Within HSE06 hybrid DFT, the (100) surface of Ba2Cu2O3 (C2/m) (ending in O over Ba, from the bulk band edges) is found to have an ionisation energy of 4.50 eV. Within r2SCAN+U, the (010) surface plane of monoclinic AlFeO5P (P21/c, #14) (top layer O, then AlO2, from the bulk band edges) is found to have an ionisation energy of 6.91 eV. Within HSE06 hybrid DFT, the (110) surface plane of orthorhombic HgTe4Zn3 (Pmn21, #31) (top layer HgTe, then ZnTe, from the bulk band edges) is found to have an ionisation energy of 5.44 eV. The (001) surface plane of tetragonal Cd2P4SiSn (I-4, #82) (top layer a half layer of P, then CdSi, from the bulk band edges) was studied in HSE06 hybrid DFT, where its ionisation energy equals 6.07 eV. The (100) surface of K2Mo2O7 (P-1) (ending in O over O, from the bulk band edges) was studied in HSE06 hybrid DFT, where its ionisation energy equals 8.03 eV. Within r2SCAN meta-GGA, the (111) surface plane of Heusler Ru2SiTi (top layer a half layer of Ti, then Ru, from the bulk band edges) is found to have an ionisation energy of 3.00 eV. Within r2SCAN+rVV10, the (001) surface plane of monoclinic Ba3Bi2Se6 (C2/m, #12) (top layer Se, then Ba, from the bulk band edges) is found to have an ionisation energy of 5.00 eV. The (001) surface plane of monoclinic AsFO4Zr (C2/m, #12) (top layer O, then As, from the bulk band edges) was studied in r2SCAN meta-GGA, where its ionisation energy equals 10.37 eV. Within r2SCAN+rVV10, the (110) surface plane of tetragonal AlInSb2 (I-42d, #122) (top layer Sb, then InAl, from the bulk band edges) is found to have an ionisation energy of 4.90 eV. The (101) surface plane of triclinic Bi4Nb2O11 (P-1, #2) (top layer 2 O (out of BiO2), then Bi (out of BiO2) and Bi, from the bulk band edges) was studied in HSE06 hybrid DFT, where its ionisation energy equals 6.18 eV. Within r2SCAN meta-GGA, the (100) surface of YGaF6 (Fm-3m) (ending in F over YGaF4, from the bulk band edges) is found to have an ionisation energy of 10.68 eV. Within HSE06 hybrid DFT, the (11-20) surface plane of hexagonal CoNa6S4 (P63mc, #186) (top layer Na (out of NaS), then S (out of NaS), Na, Na2CoS2, Na, NaS, NaS and Na, from the bulk band edges) is found to have an ionisation energy of 4.07 eV. Within r2SCAN meta-GGA, the (101) surface plane of tetragonal AgBSe2 (I-42d, #122) (top layer Se, then B, from the bulk band edges) is found to have an ionisation energy of 5.62 eV. The (001) surface plane of monoclinic CdO6Sr2W (P21/c, #14) (top layer O, then 2 Sr, from the bulk band edges) was studied in r2SCAN meta-GGA, where its ionisation energy equals 4.61 eV. Within HSE06 hybrid DFT, the (10-2) surface plane of monoclinic BaO4Te (P21/c, #14) (top layer BaO, then O, from the bulk band edges) is found to have an ionisation energy of 6.45 eV. The (010) surface plane of monoclinic AgGaSTe (Cc, #9) (top layer GaS, then Te, from the bulk band edges) was studied in r2SCAN+rVV10, where its ionisation energy equals 5.52 eV. The (0001) surface plane of hexagonal Mo3O12Rb2Se (P63, #173) (top layer Rb, then 3 O, from the bulk band edges) was studied in HSE06 hybrid DFT, where its ionisation energy equals 7.14 eV. Within HSE06 hybrid DFT, the (210) surface plane of cubic F6HfNi (Fm-3m, #225) (top layer F (out of NiHfF4), then a half layer of F, NiHfF3 (out of NiHfF4) and 2 F, from the bulk band edges) is found to have an ionisation energy of 9.99 eV. The (110) surface of MgCdTe2 (Pmc21) (ending in MgCdTe2 over MgCdTe2, from the bulk band edges) was studied in HSE06 hybrid DFT, where its ionisation energy equals 6.13 eV. The (130) surface of HfS3 (Cmcm) (ending in S over S (out of HfS), Hf (out of HfS), S and S, from the bulk band edges) was studied in HSE06 hybrid DFT, where its ionisation energy equals 6.17 eV. The (001) surface plane of monoclinic Bi2Ge2O7 (C2/m, #12) (top layer a half layer of Bi, then 3 O, from the bulk band edges) was studied in HSE06 hybrid DFT, where its ionisation energy equals 4.55 eV. The (112) surface of CaCu2F8 (I422) (ending in F over 2 F, from the bulk band edges) was studied in HSE06 hybrid DFT, where its ionisation energy equals 11.05 eV. Within r2SCAN meta-GGA, the (112) surface plane of scheelite-type F4LiSc (top layer F, then F and F, from the bulk band edges) is found to have an ionisation energy of 9.61 eV. The (011) surface plane of triclinic CuGd2O14S2Te2 (P-1, #2) (top layer a half layer of O, then O, a half layer of S, O, a half layer of O and Gd, from the bulk band edges) was studied in HSE06 hybrid DFT, where its ionisation energy equals 10.15 eV. The (001) surface plane of monoclinic O3RhSc (P21/c, #14) (top layer a half layer of O, then Sc, Sc, 2 O, 2 O, 4 Rh, 2 O, 2 O, Sc, Sc and 4 O, from the bulk band edges) was studied in r2SCAN meta-GGA, where its ionisation energy equals 4.88 eV. The (11-20) surface plane of hexagonal GaO3Sc (P63cm, #185) (top layer Ga3O5, then O, from the bulk band edges) was studied in r2SCAN meta-GGA, where its ionisation energy equals 6.79 eV. Within r2SCAN meta-GGA, the (100) surface of GeSi3 (P-4m2) (ending in 2 Si over GeSi, from the bulk band edges) is found to have an ionisation energy of 5.20 eV. The (110) surface plane of orthorhombic AlGdO3 (Imma, #74) (top layer a half layer of GdO, then O, from the bulk band edges) was studied in r2SCAN meta-GGA, where its ionisation energy equals 6.52 eV. The (11-1) surface plane of monoclinic AgInO7P2 (P21/c, #14) (top layer 2 O (out of 5 O), then O (out of PO2), P, Ag, Ag, O, PO (out of PO2), 3 O (out of 5 O) and O, from the bulk band edges) was studied in r2SCAN meta-GGA, where its ionisation energy equals 8.21 eV. Within r2SCAN+rVV10, the (001) surface plane of monoclinic BaS4W (P21/c, #14) (top layer S, then S and S, from the bulk band edges) is found to have an ionisation energy of 6.48 eV. The (112) surface plane of orthorhombic CoCrO4 (Cmcm, #63) (top layer O, then O, O and CrO, from the bulk band edges) was studied in HSE06 hybrid DFT, where its ionisation energy equals 8.13 eV. Within r2SCAN meta-GGA, the (110) surface plane of melilite-type Ca2O7Si2Zn (top layer a half layer of Zn, then 2 O, from the bulk band edges) is found to have an ionisation energy of 6.45 eV.